Calculations on Ca3GaO [No. 221] (+1.6% (001) biaxial strain, out-of-plane dimension fixed) with HSE (remark: doubtful) yield a lowest zone-center optical phonon frequency (negative if imaginary) of 103.7 cm⁻¹.
With HSE, we obtain for TiRu5Si4 [No. 123] a lowest zone-center optical phonon frequency (negative if imaginary) of 60.90 cm⁻¹.
Calculations on Cu2HgSiS4 [No. 7] ([001]–[010] shear strain: +1.5%) with r²SCAN yield a lowest zone-center optical phonon frequency (negative if imaginary) of 38.44 cm⁻¹.
With GGA-PBEsol, we obtain for Cd7Se3Te4 [No. 160] (lattice parameters set to Hg7Se3Te4 values) a lowest zone-center optical phonon frequency (negative if imaginary) of 17.18 cm⁻¹.